crystal & case & functional & remark & result \\
\hline
gaseous Mo(NtBu)2(NH2)2 & name: diamidobis(tert-butylimido)molybdenum & ωB97M-V//ωB97X-D3(BJ) & - & cation energy change on optimisation from the neutral molecule's geometry -0.53 eV \\
gaseous CuCl(PMe3) & name: chloro(trimethylphosphine)copper & ωB97M-V//ωB97X-D3(BJ) & - & cation energy change on optimisation from the neutral molecule's geometry -0.35 eV \\
gaseous SnCl3(dmae) & name: trichloro(2-dimethylaminoethoxo)tin & ωB97M-V//ωB97X-D3(BJ) & - & ΔE_relax (cation, neutral geometry → rearranged cation geometry) -1.86 eV; anion relaxation energy (E_relaxed − E_neutral geometry) -1.37 eV \\
gaseous GeH3(OSiMe3) & name: (trimethylsiloxy)germane & ωB97M-V//ωB97X-D3(BJ) & - & cation energy change on optimisation from the neutral molecule's geometry -0.79 eV \\
gaseous Mo(O)Me & name: methyloxomolybdenum & ωB97M-V//ωB97X-D3(BJ) & - & cation energy change on optimisation from the neutral molecule's geometry -0.19 eV \\
gaseous SeHMe & name: hydrido(methyl)selenium & ωB97M-V//ωB97X-D3(BJ) & - & cation energy change on optimisation from the neutral molecule's geometry -0.02 eV \\
gaseous dmp & name: 3-dimethylaminopropyl radical & ωB97M-V//ωB97X-D3(BJ) & - & ΔE_relax (cation, neutral geometry → rearranged cation geometry) -3.19 eV \\
gaseous BH3(PH3) & name: trihydrido(phosphine)boron & ωB97M-V//ωB97X-D3(BJ) & - & cation energy change on optimisation from the neutral molecule's geometry -1.60 eV \\
gaseous WCl6 & name: tungsten hexachloride & ωB97M-V//ωB97X-D3(BJ) & - & cation energy change on optimisation from the neutral molecule's geometry -1.12 eV; anion relaxation energy (E_relaxed − E_neutral geometry) -0.21 eV \\
gaseous Al(O2CH)3 & name: tris(formato)aluminium & ωB97M-V//ωB97X-D3(BJ) & - & ΔE_relax (cation, neutral geometry → rearranged cation geometry) -1.42 eV \\
gaseous IrCp(CO)(CNMe) & name: carbonyl(cyclopentadienyl)(methyl isocyanide)iridium & ωB97M-V//ωB97X-D3(BJ) & - & cation energy change on optimisation from the neutral molecule's geometry -0.31 eV \\
gaseous MoF2Cl3 & name: trichlorodifluoromolybdenum & ωB97M-V//ωB97X-D3(BJ) & - & cation energy change on optimisation from the neutral molecule's geometry -0.52 eV; anion relaxation energy (E_relaxed − E_neutral geometry) -0.45 eV \\
gaseous C4F10 & name: decafluorobutane & ωB97M-V//ωB97X-D3(BJ) & - & cation energy change on optimisation from the neutral molecule's geometry -0.87 eV \\
gaseous Ca(OH)2 & name: dihydroxocalcium & ωB97M-V//ωB97X-D3(BJ) & - & cation energy change on optimisation from the neutral molecule's geometry -0.88 eV \\
gaseous CF3SH & name: trifluoromethanethiol & ωB97M-V//ωB97X-D3(BJ) & - & cation energy change on optimisation from the neutral molecule's geometry -0.28 eV \\
gaseous Fe(CO)(NO) & name: carbonyl(nitrosyl)iron & ωB97M-V//ωB97X-D3(BJ) & spin-contaminated; a ground state's spin is unsure & cation energy change on optimisation from the neutral molecule's geometry -0.41 eV \\
gaseous CH3C≡CH & name: propyne & ωB97M-V//ωB97X-D3(BJ) & - & cation energy change on optimisation from the neutral molecule's geometry -0.16 eV \\
gaseous RuCp(allyl) & name: (allyl)(cyclopentadienyl)ruthenium & ωB97M-V//ωB97X-D3(BJ) & - & cation energy change on optimisation from the neutral molecule's geometry -0.33 eV; anion relaxation energy (E_relaxed − E_neutral geometry) -0.33 eV \\
gaseous Sn(dmamp)2 & name: bis(1-dimethylamino-2-methyl-2-propoxo)tin & ωB97M-V//ωB97X-D3(BJ) & - & cation energy change on optimisation from the neutral molecule's geometry -0.52 eV \\
gaseous CI2 & name: diiodomethylene & ωB97M-V//ωB97X-D3(BJ) & - & cation energy change on optimisation from the neutral molecule's geometry -0.66 eV; anion relaxation energy (E_relaxed − E_neutral geometry) -0.30 eV \\
gaseous Cu(NH3) & name: amminecopper & ωB97M-V//ωB97X-D3(BJ) & - & cation energy change on optimisation from the neutral molecule's geometry -0.12 eV \\
gaseous MoCp2Br2 & name: dibromobis(cyclopentadienyl)molybdenum & ωB97M-V//ωB97X-D3(BJ) & - & cation energy change on optimisation from the neutral molecule's geometry -0.21 eV; E⁻(R_anion) − E⁻(R_neutral) for an anion made of weakly interacting fragments -1.43 eV \\
gaseous Zn(allyl)2 & name: bis(allyl)zinc & ωB97M-V//ωB97X-D3(BJ) & - & cation energy change on optimisation from the neutral molecule's geometry -0.46 eV \\
gaseous AlCl2(NMe3) & name: dichloro(trimethylamine)aluminium & ωB97M-V//ωB97X-D3(BJ) & - & cation energy change on optimisation from the neutral molecule's geometry -1.20 eV; anion relaxation energy (E_relaxed − E_neutral geometry) -0.77 eV \\
gaseous TaBr5 & name: tantalum pentabromide & ωB97M-V//ωB97X-D3(BJ) & - & ΔE_relax (cation, neutral geometry → rearranged cation geometry) -0.97 eV; anion relaxation energy (E_relaxed − E_neutral geometry) -0.23 eV \\
gaseous CoCl2(OMe2) & name: dichloro(dimethyl ether)cobalt & ωB97M-V//ωB97X-D3(BJ) & - & cation energy change on optimisation from the neutral molecule's geometry -0.51 eV; E⁻(R_anion) − E⁻(R_neutral) for an anion made of weakly interacting fragments -0.46 eV \\
gaseous InMe(NMe2) & name: (dimethylamido)(methyl)indium & ωB97M-V//ωB97X-D3(BJ) & - & cation energy change on optimisation from the neutral molecule's geometry -1.21 eV; anion relaxation energy (E_relaxed − E_neutral geometry) -0.39 eV \\
gaseous Sn(NMe2) & name: (dimethylamido)tin & ωB97M-V//ωB97X-D3(BJ) & - & cation energy change on optimisation from the neutral molecule's geometry -0.04 eV; anion relaxation energy (E_relaxed − E_neutral geometry) -0.13 eV \\
gaseous AlH(NMe3) & name: hydrido(trimethylamine)aluminium & ωB97M-V//ωB97X-D3(BJ) & - & cation energy change on optimisation from the neutral molecule's geometry -0.32 eV \\
gaseous HfH(NMe2)2 & name: bis(dimethylamido)hydridohafnium & ωB97M-V//ωB97X-D3(BJ) & - & cation energy change on optimisation from the neutral molecule's geometry -0.22 eV \\
gaseous CF3OH & name: trifluoromethanol & ωB97M-V//ωB97X-D3(BJ) & - & cation energy change on optimisation from the neutral molecule's geometry -0.78 eV \\
gaseous CCl2BrI & name: bromodichloroiodomethane & ωB97M-V//ωB97X-D3(BJ) & the ion is at best metastable & cation energy change on optimisation from the neutral molecule's geometry -0.29 eV \\